DFT results

1. SnZrHfS6 [R3], 2D sheet, 3-layer slab: r2SCAN+D3(BJ)+SOC cleaving energy 0.33 J/m²
2. Pd2SeS3 [Pc], 2D sheet, 2-layer slab: rVV10 cleaving energy 0.54 J/m²
3. ZrTeS4 [P2/m], 2D sheet, 1L nanosheet: r2SCAN+rVV10 cleaving energy 0.27 J/m²
4. AsP [P21/m], 2D sheet, 1L nanosheet: rVV10 cleaving energy 0.34 J/m²
5. Bi2BaO4 [R-3m], 2D sheet, 1L nanosheet: rVV10 cleaving energy 0.42 J/m²
6. Al3B5N5P3 [Cm], sheet, 1 layer: r2SCAN+D3(BJ)-ATM cleaving energy 0.32 J/m²
7. AuPS2 [Pm], sheet, 1 layer: PET-OMat-S+D3(BJ) (machine-learned potential) cleaving energy 0.43 J/m²
8. ScSCl [Pmmn], 2D sheet, 3-layer slab: r2SCAN+D3(BJ) cleaving energy 0.26 J/m²
9. SnMoSe3Te [Pm], sheet, 2 layers: DFT (LDA) cleaving energy 0.33 J/m²
10. Mo2SSe3 [Pmc21], sheet, 1 layer: HSE06+D3 cleaving energy 0.35 J/m²
11. CrSeI [Pmmn], sheet, 1 layer: rVV10 cleaving energy 0.33 J/m²
12. AlSe [P63mc], 2D sheet, 2-layer slab: DFT (LDA) cleaving energy 0.13 J/m²
13. Ta2Mo3S5Se5 [Cm], sheet, 1 layer: rVV10 cleaving energy 0.49 J/m²
14. C2N2H5Cl [Cmc21], sheet, 2 layers: HSE06+D3 cleaving energy 0.24 J/m²
15. Sn2ZrSe6 [R-3], 2D sheet, 2-layer slab: HSE06+D3 cleaving energy 0.22 J/m²
16. TiHfSSe3 [Pm], 2D sheet, 3-layer slab: r2SCAN+D3(BJ) cleaving energy 0.40 J/m²
17. MnSn2O2Cl2 [C2/m], sheet, 2 layers: r2SCAN+rVV10 (remark: not the ground state) cleaving energy 0.30 J/m²
18. MoWSSe3 [P21/m], 2D sheet, 2-layer slab: r2SCAN+D3(BJ) cleaving energy 0.49 J/m²
19. ZrTeSe4 [C2/m], 2D sheet, 1L nanosheet: rVV10 cleaving energy 0.39 J/m²
20. LiScI4 [C2/m], sheet, 2 layers: rVV10 cleaving energy 0.28 J/m²
21. Sr2TeBr2 [R-3m], sheet, 3 layers: HSE06+D3 (remark: doubtful: the cell may not be fully relaxed) cleaving energy 0.14 J/m²
22. In3SeF7 [P3m1], sheet, 2 layers: r2SCAN+D3(BJ) cleaving energy 0.11 J/m²
23. SbSeCl [C2/m], sheet, 4 layers: r2SCAN+D3(BJ)-ATM cleaving energy 0.23 J/m²
24. Pt2Se3Te [P2/m], sheet, 1 layer: r2SCAN+rVV10 cleaving energy 0.43 J/m²
25. NiMnSTe [R3m], 2D sheet, 3-layer slab: r2SCAN+rVV10 (remark: doubtful) cleaving energy 0.41 J/m²
26. VOF3 [Cmc21], 2D sheet, 2-layer slab: r2SCAN+D3(BJ) cleaving energy 0.30 J/m²
27. PdMnTe2 [R3m], 2D sheet, 2-layer slab: rVV10 cleaving energy 0.53 J/m²
28. CoSe [R-3m], 2D sheet, 4-layer slab: DFT (LDA) cleaving energy 0.22 J/m²
29. SnHfSe4 [P21/m], 2D sheet, 1L nanosheet: MACE-MPA-0+D3(BJ) (machine-learned potential) cleaving energy 0.37 J/m²
30. BiYO2I2 [P4mm], 2D sheet, 1L nanosheet: r2SCAN+D3(BJ) cleaving energy 0.28 J/m²
31. Ni2TeSe3 [R-3m], 2D sheet, 1L nanosheet: r2SCAN+D3(BJ) cleaving energy 0.50 J/m²
32. TiCl2 [C2/m], 2D sheet, 2-layer slab: HSE06+D3 cleaving energy 0.24 J/m²